Relaxed structures from a DFT study of As on Al's site at the As core of the 30° Shockley partial in AlAs (F-43m)

They can include metastable forms and reference structures, such as a clean host or a free molecule. Learned potentials proposed many of the starting structures, and made any amorphous part.

The defect in the dipole's cell (Al287As289, charge +2), relaxed in r2SCAN:
576
Lattice="21.4726 -19.6914 0.9582 20.3661 19.6914 -0.876 0 0 16.0645" pbc="T T T"
As 12.513 9.427 -0.383
Al 14.853 10.231 -0.259
Al 28.766 10.232 -0.312
As 17.215 6.146 -0.209
As 24.182 6.132 -0.174
Al 26.492 6.948 -0.23
Al 19.543 6.955 -0.174
As 19.514 9.411 -0.189
As 26.462 9.404 -0.233
Al 21.835 10.225 -0.183
As 14.88 12.694 -0.235
Al 17.214 13.508 -0.158
Al 24.152 13.498 -0.177
Al 24.251 3.677 -0.117
As 21.838 12.684 -0.148
As 17.28 15.968 -0.071
As 24.179 15.959 -0.099
Al 22.069 0.401 0.034
Al 19.614 16.804 -0.045
As 12.964 -0.453 0.089
Al 15.249 0.446 0.067
As 17.595 -3.694 0.209
Al 19.907 -2.874 0.172
Al 26.912 -2.866 0.227
Al 13.002 -2.957 0.321
As 29.341 -6.949 0.381
As 31.69 -3.599 0.373
Al 10.741 -6.323 0.47
Al 31.67 -6.089 0.473
As 10.767 -3.902 0.468
As 8.399 -7.015 0.594
Al 6.111 -2.908 0.71
Al 34.049 -2.854 0.811
As 6.189 -0.43 0.857
Al 3.931 0.444 0.964
As 41.287 -0.424 1.061
Al 38.99 0.413 1.119
As 34.26 -0.397 1.195
As 4.236 2.889 1.201
Al 6.582 3.708 1.256
As 6.648 6.16 1.363
Al 34.578 3.766 1.466
As 34.59 6.207 1.509
Al 8.99 6.948 1.541
As 11.396 2.941 1.565
Al 11.346 10.265 1.605
As 9.608 -0.574 1.683
As 32.258 3.041 1.662
As 13.698 6.148 1.7
Al 29.948 7.008 1.656
As 29.936 9.452 1.678
Al 13.782 3.696 1.769
Al 27.706 3.692 1.828
As 20.704 6.134 1.842
As 27.657 6.148 1.773
Al 16.041 6.958 1.786
Al 23.022 6.951 1.833
As 16.021 9.416 1.762
As 22.994 9.409 1.822
Al 18.352 10.228 1.818
Al 25.309 10.224 1.783
As 25.308 12.685 1.815
As 18.453 2.86 1.89
As 25.411 2.859 1.897
Al 20.774 3.679 1.904
As 18.367 12.688 1.852
Al 20.691 13.508 1.871
Al 23.064 16.803 1.936
As 23.255 -0.423 2.044
As 30.12 -0.423 1.999
Al 25.558 0.405 2.011
As 20.745 15.969 1.956
As 16.302 -0.424 2.112
Al 18.612 0.409 2.058
As 11.811 0.472 2.066
Al 32.265 0.672 2.109
As 18.767 -16.817 2.201
Al 21.081 -15.984 2.164
As 21.145 -13.525 2.244
As 21.083 -3.693 2.187
Al 16.448 -2.884 2.22
Al 23.4 -2.876 2.188
Al 16.537 -12.688 2.304
Al 23.466 -12.703 2.251
As 16.535 -10.235 2.334
As 23.492 -10.243 2.282
Al 18.849 -9.423 2.287
Al 25.818 -9.427 2.323
As 18.826 -6.965 2.274
As 25.814 -6.965 2.298
Al 21.143 -6.15 2.254
As 14.149 -3.725 2.33
As 28.105 -3.684 2.277
Al 30.435 -2.856 2.327
Al 14.186 -6.189 2.357
Al 28.143 -6.147 2.366
Al 9.607 -3.018 2.412
As 30.494 -10.27 2.462
Al 11.893 -9.459 2.465
As 11.88 -7.009 2.501
As 32.841 -6.948 2.511
Al 7.251 -6.197 2.615
Al 35.187 -6.168 2.722
As 7.282 -3.729 2.67
As 35.244 -3.704 2.805
Al 7.482 0.468 2.759
Al 37.6 -2.894 2.902
As 2.852 -0.423 2.973
Al 0.557 0.421 3.028
As 37.826 -0.437 3.106
Al 35.548 0.402 3.181
As 7.808 2.857 3.256
As 35.683 2.869 3.436
Al 33.435 6.997 3.538
Al 10.171 3.6 3.598
As 10.183 6.079 3.572
As 12.513 9.418 3.637
Al 31.106 3.84 3.678
As 31.101 6.263 3.664
Al 12.511 6.946 3.692
Al 28.773 10.239 3.701
As 14.926 2.843 3.822
As 28.863 2.875 3.835
As 17.206 6.128 3.809
As 24.186 6.136 3.84
Al 19.535 6.947 3.844
Al 26.493 6.96 3.785
As 19.514 9.406 3.827
As 26.466 9.415 3.782
Al 14.849 10.233 3.76
Al 21.836 10.225 3.834
As 14.87 12.699 3.786
Al 24.166 13.509 3.839
As 21.941 2.856 3.921
Al 17.27 3.671 3.877
Al 24.247 3.68 3.898
As 21.849 12.688 3.867
Al 17.206 13.507 3.862
As 24.226 15.975 3.912
Al 22.092 0.403 4.039
Al 28.958 0.412 3.998
As 17.262 15.969 3.954
Al 19.594 16.801 3.974
As 19.793 -0.422 4.059
As 26.679 -0.426 4.056
Al 15.116 0.401 4.099
As 22.224 -16.81 4.167
Al 17.624 -15.986 4.225
Al 24.551 -15.978 4.176
As 17.612 -3.702 4.224
As 24.576 -3.696 4.218
Al 19.919 -2.877 4.187
As 17.673 -13.525 4.299
As 24.625 -13.521 4.262
Al 19.988 -12.703 4.261
Al 26.954 -12.702 4.324
As 20.003 -10.243 4.293
As 26.993 -10.239 4.343
Al 22.323 -9.425 4.287
As 22.307 -6.967 4.27
Al 17.666 -6.16 4.285
Al 24.631 -6.154 4.293
Al 26.897 -2.875 4.254
As 13.069 -10.255 4.443
Al 15.378 -9.438 4.355
Al 29.327 -9.425 4.448
As 15.358 -6.985 4.352
As 29.341 -6.949 4.399
As 31.702 -3.609 4.394
Al 12.986 -2.997 4.362
As 12.842 -0.562 4.366
Al 10.685 -6.172 4.496
Al 31.674 -6.1 4.491
As 10.65 -3.677 4.52
As 8.39 -6.999 4.612
Al 6.18 -2.895 4.725
Al 34.073 -2.878 4.811
As 6.447 -0.428 4.822
Al 4.094 0.417 4.945
As 41.216 -0.425 5.087
Al 32.233 0.672 5.082
As 34.377 -0.436 5.183
Al 38.922 0.416 5.157
As 4.263 2.873 5.21
Al 6.601 3.69 5.276
As 6.66 6.149 5.37
Al 34.584 3.761 5.466
As 34.591 6.203 5.528
As 32.273 3.021 5.644
Al 9.001 6.937 5.553
Al 11.346 10.264 5.622
As 11.395 2.765 5.674
As 13.692 6.116 5.723
Al 29.94 7.016 5.692
As 29.932 9.457 5.698
Al 13.735 3.652 5.804
Al 27.692 3.698 5.833
As 27.65 6.153 5.788
Al 16.03 6.944 5.803
Al 23.022 6.946 5.849
As 16.018 9.406 5.776
As 22.989 9.402 5.839
Al 18.349 10.223 5.832
Al 25.302 10.212 5.802
As 25.292 12.667 5.837
As 18.457 2.858 5.902
As 25.4 2.859 5.912
Al 20.776 3.677 5.919
As 20.705 6.132 5.858
As 18.368 12.684 5.864
Al 20.692 13.506 5.882
Al 23.067 16.807 5.935
As 30.228 -0.386 5.986
Al 18.635 0.407 6.049
Al 25.52 0.405 6.048
As 20.749 15.968 5.96
As 16.339 -0.432 6.078
As 23.227 -0.426 6.072
As 18.75 -16.815 6.223
Al 21.068 -15.982 6.184
As 21.077 -3.695 6.21
Al 16.454 -2.89 6.226
Al 23.392 -2.879 6.209
As 21.138 -13.523 6.262
Al 16.536 -12.689 6.323
Al 23.46 -12.697 6.269
As 23.49 -10.238 6.298
Al 18.847 -9.423 6.308
Al 25.817 -9.422 6.342
As 18.822 -6.966 6.298
As 25.817 -6.96 6.314
Al 21.139 -6.152 6.274
As 14.172 -3.765 6.344
As 28.117 -3.672 6.292
Al 30.449 -2.831 6.336
Al 11.638 0.381 6.323
As 16.533 -10.236 6.358
Al 14.197 -6.215 6.376
Al 28.147 -6.139 6.384
As 30.497 -10.279 6.474
Al 11.892 -9.465 6.452
As 11.884 -7.019 6.45
As 32.838 -6.949 6.532
Al 7.232 -6.223 6.645
Al 9.535 -3.018 6.65
Al 35.179 -6.156 6.746
As 7.232 -3.773 6.725
As 35.224 -3.688 6.844
Al 37.58 -2.881 6.927
As 2.872 -0.416 6.917
Al 0.571 0.421 6.995
Al 7.365 0.447 6.969
As 37.739 -0.417 7.147
As 9.53 -0.612 7.281
Al 35.44 0.448 7.277
As 7.777 2.864 7.294
As 35.657 2.898 7.466
Al 10.161 3.609 7.606
As 10.174 6.085 7.593
Al 33.425 7.001 7.557
Al 31.102 3.763 7.684
As 31.109 6.209 7.668
Al 12.507 6.945 7.703
As 12.513 9.419 7.651
Al 28.765 10.23 7.722
As 14.964 2.857 7.837
As 28.841 2.886 7.839
As 17.216 6.141 7.824
Al 26.491 6.948 7.808
As 19.513 9.409 7.844
As 26.461 9.402 7.801
Al 14.85 10.232 7.772
As 14.876 12.697 7.796
As 21.939 2.854 7.941
Al 17.286 3.688 7.892
Al 24.248 3.676 7.921
As 24.181 6.131 7.859
Al 19.541 6.952 7.859
Al 21.833 10.222 7.851
As 21.834 12.681 7.885
Al 17.211 13.51 7.872
Al 24.147 13.496 7.856
As 24.17 15.955 7.931
As 26.713 -0.416 8.045
Al 29.002 0.443 7.958
As 17.275 15.971 7.958
Al 19.608 16.805 7.983
As 19.762 -0.419 8.091
Al 15.243 0.419 8.084
Al 22.07 0.4 8.07
As 22.228 -16.812 8.174
Al 17.608 -15.985 8.248
Al 24.556 -15.98 8.18
As 17.598 -3.696 8.25
As 24.58 -3.692 8.233
Al 19.908 -2.875 8.208
As 13.003 -0.472 8.185
As 17.669 -13.525 8.319
As 24.627 -13.523 8.268
Al 19.984 -12.703 8.28
Al 26.96 -12.712 8.333
As 20.003 -10.243 8.311
Al 22.323 -9.425 8.305
As 22.309 -6.966 8.287
Al 17.657 -6.156 8.307
Al 24.632 -6.15 8.308
Al 13.017 -2.939 8.338
Al 26.902 -2.866 8.266
As 26.994 -10.247 8.356
Al 15.368 -9.441 8.38
As 15.349 -6.987 8.387
As 29.34 -6.954 8.414
As 31.692 -3.604 8.412
As 13.049 -10.237 8.46
Al 29.327 -9.43 8.459
Al 10.742 -6.319 8.503
Al 31.669 -6.091 8.507
As 10.78 -3.906 8.512
As 8.4 -7.019 8.628
Al 6.1 -2.903 8.744
Al 34.047 -2.822 8.852
As 6.146 -0.429 8.884
Al 3.907 0.446 8.988
As 41.267 -0.422 9.084
Al 38.963 0.412 9.144
As 34.202 -0.374 9.236
As 4.232 2.889 9.232
Al 6.587 3.695 9.293
As 6.65 6.153 9.396
Al 34.542 3.754 9.507
As 34.585 6.2 9.545
Al 8.995 6.941 9.567
Al 11.345 10.267 9.635
As 11.437 2.819 9.668
As 32.236 3.018 9.67
As 13.706 6.141 9.733
Al 29.951 7.004 9.695
As 29.938 9.449 9.71
As 9.593 -0.619 9.807
Al 13.76 3.685 9.804
As 27.659 6.143 9.807
Al 16.039 6.958 9.817
As 16.021 9.417 9.793
Al 18.351 10.23 9.849
Al 25.304 10.215 9.817
As 25.297 12.672 9.847
As 18.455 2.861 9.923
As 25.415 2.857 9.932
Al 20.775 3.677 9.939
Al 27.714 3.685 9.874
As 20.705 6.133 9.875
Al 23.023 6.947 9.868
As 22.991 9.404 9.855
As 18.364 12.691 9.883
Al 20.687 13.509 9.901
As 30.08 -0.432 9.971
As 20.739 15.97 9.985
Al 23.057 16.803 9.964
As 16.309 -0.416 10.146
As 23.251 -0.423 10.083
Al 11.778 0.41 10.093
Al 18.614 0.411 10.096
Al 25.555 0.402 10.054
As 18.754 -16.819 10.232
Al 21.07 -15.986 10.194
As 21.081 -3.693 10.224
Al 23.397 -2.877 10.224
As 21.141 -13.527 10.276
Al 16.529 -12.692 10.343
Al 23.462 -12.705 10.282
As 23.489 -10.245 10.313
Al 18.846 -9.423 10.323
As 18.825 -6.965 10.312
As 25.809 -6.969 10.329
Al 21.141 -6.15 10.289
As 28.095 -3.691 10.308
Al 16.443 -2.874 10.255
Al 30.416 -2.838 10.346
Al 32.212 0.667 10.333
As 16.534 -10.239 10.376
Al 25.814 -9.428 10.353
Al 14.182 -6.175 10.397
Al 28.136 -6.149 10.397
As 14.145 -3.713 10.363
Al 9.56 -3.024 10.433
As 30.495 -10.275 10.491
Al 11.894 -9.46 10.499
As 11.882 -7.011 10.532
As 32.841 -6.946 10.544
Al 7.237 -6.213 10.647
As 7.252 -3.761 10.701
Al 35.185 -6.159 10.753
As 35.242 -3.697 10.838
Al 7.494 0.419 10.767
Al 37.597 -2.886 10.934
As 2.836 -0.423 11.001
As 37.82 -0.431 11.137
Al 0.543 0.42 11.055
Al 35.521 0.377 11.227
As 7.809 2.83 11.284
As 35.665 2.856 11.469
Al 10.171 3.61 11.591
As 10.177 6.088 11.604
Al 33.432 6.997 11.573
Al 31.14 3.825 11.714
As 31.103 6.256 11.698
Al 12.508 6.949 11.714
As 12.513 9.422 11.667
Al 28.778 10.237 11.734
As 17.211 6.136 11.84
Al 26.5 6.956 11.82
As 26.47 9.412 11.815
Al 14.849 10.236 11.789
As 14.871 12.701 11.815
As 14.941 2.861 11.854
As 28.888 2.858 11.866
Al 17.277 3.681 11.91
Al 24.254 3.677 11.934
As 24.19 6.134 11.874
Al 19.538 6.951 11.875
As 19.514 9.41 11.859
Al 21.836 10.226 11.866
As 21.846 12.688 11.898
Al 17.205 13.511 11.893
Al 24.162 13.507 11.87
As 24.216 15.973 11.943
Al 28.992 0.383 12.018
As 21.946 2.857 11.956
As 17.262 15.971 11.985
Al 19.594 16.803 12.007
As 19.791 -0.419 12.103
As 26.692 -0.423 12.092
Al 15.089 0.418 12.113
Al 22.095 0.404 12.083
As 22.216 -16.811 12.195
Al 24.543 -15.978 12.201
Al 19.917 -2.874 12.223
As 12.754 -0.43 12.227
Al 17.602 -15.994 12.257
As 17.671 -13.532 12.332
As 24.623 -13.52 12.292
Al 19.985 -12.706 12.293
Al 26.952 -12.7 12.349
As 20.003 -10.246 12.326
Al 22.322 -9.427 12.32
As 22.308 -6.968 12.303
Al 17.665 -6.152 12.321
Al 24.631 -6.154 12.325
As 17.608 -3.694 12.261
As 24.575 -3.697 12.251
Al 12.956 -2.888 12.348
Al 26.896 -2.871 12.285
As 26.993 -10.237 12.372
Al 15.375 -9.427 12.393
As 15.354 -6.969 12.392
As 29.344 -6.942 12.426
As 31.707 -3.588 12.416
As 13.07 -10.253 12.477
Al 29.326 -9.417 12.471
Al 10.689 -6.164 12.522
Al 31.674 -6.079 12.517
As 10.649 -3.671 12.53
As 8.394 -7 12.642
Al 6.169 -2.903 12.75
As 6.43 -0.434 12.843
Al 34.086 -2.855 12.851
Al 32.285 0.666 12.928
Al 4.087 0.416 12.97
As 41.223 -0.425 13.124
Al 38.928 0.414 13.186
As 4.255 2.873 13.233
As 34.426 -0.444 13.271
Al 6.591 3.691 13.276
As 6.655 6.151 13.396
Al 34.572 3.76 13.5
As 34.596 6.205 13.56
Al 8.989 6.962 13.564
Al 11.345 10.273 13.648
As 11.384 2.819 13.692
As 32.286 2.995 13.691
Al 29.949 7.011 13.724
As 29.937 9.456 13.733
Al 13.737 3.671 13.821
As 13.694 6.13 13.75
As 27.659 6.146 13.822
Al 16.033 6.951 13.831
As 16.02 9.411 13.807
Al 25.304 10.213 13.832
As 18.459 2.862 13.935
As 25.415 2.858 13.948
Al 27.714 3.687 13.857
As 20.706 6.133 13.889
Al 23.023 6.947 13.88
As 22.99 9.403 13.87
Al 18.351 10.226 13.863
As 18.369 12.687 13.896
As 25.293 12.668 13.867
Al 20.693 13.509 13.914
As 30.288 -0.363 14.017
Al 20.779 3.678 13.951
As 20.751 15.97 13.993
Al 23.07 16.808 13.968
As 16.303 -0.419 14.107
As 23.244 -0.423 14.113
Al 18.615 0.411 14.084
Al 25.544 0.403 14.085
As 18.748 -16.817 14.25
Al 21.066 -15.984 14.213
As 21.08 -3.693 14.243
Al 23.397 -2.877 14.242
As 21.14 -13.524 14.293
Al 23.46 -12.697 14.3
As 23.493 -10.238 14.33
Al 18.85 -9.421 14.339
As 18.825 -6.964 14.329
As 25.821 -6.958 14.345
Al 21.142 -6.15 14.307
As 14.138 -3.695 14.344
As 28.124 -3.669 14.319
Al 16.445 -2.876 14.258
Al 11.618 0.432 14.25
Al 16.537 -12.687 14.354
As 16.536 -10.233 14.389
Al 25.819 -9.42 14.371
Al 14.183 -6.168 14.399
Al 28.15 -6.134 14.412
Al 30.45 -2.799 14.352
As 30.493 -10.26 14.501
Al 11.894 -9.459 14.483
As 11.883 -7.009 14.481
As 32.838 -6.94 14.559
Al 9.535 -3.031 14.648
Al 7.233 -6.225 14.672
Al 35.183 -6.162 14.779
As 7.23 -3.774 14.751
As 35.234 -3.699 14.876
Al 37.586 -2.881 14.962
As 2.888 -0.416 14.958
Al 0.583 0.42 15.033
Al 7.358 0.453 14.973
As 9.539 -0.607 15.23
As 37.782 -0.422 15.196
Al 35.495 0.447 15.291
As 7.749 2.871 15.31
As 35.673 2.898 15.494
Al 10.101 3.672 15.565
As 10.162 6.133 15.613
Al 33.43 7.005 15.582
Al 31.123 3.757 15.697
As 31.117 6.206 15.708
Al 12.508 6.957 15.727
As 14.962 2.871 15.863
As 28.859 2.887 15.878
Al 17.293 3.694 15.923
Al 29.054 0.445 15.975
As 21.941 2.855 15.973
As 19.758 -0.418 16.117
As 26.755 -0.413 16.091
As 22.231 -16.812 16.204
Al 24.558 -15.981 16.209
Al 17.62 -15.983 16.279
As 17.676 -13.523 16.348
As 24.628 -13.523 16.301
Al 19.99 -12.702 16.311
As 20.008 -10.242 16.341
Al 22.327 -9.423 16.336
As 22.315 -6.964 16.318
Al 17.657 -6.154 16.335
Al 24.638 -6.148 16.339
As 24.589 -3.689 16.265
Al 26.959 -12.708 16.36
As 26.994 -10.244 16.388
Al 15.367 -9.43 16.403
As 15.343 -6.972 16.4
As 13.05 -10.232 16.492
Al 29.327 -9.424 16.492
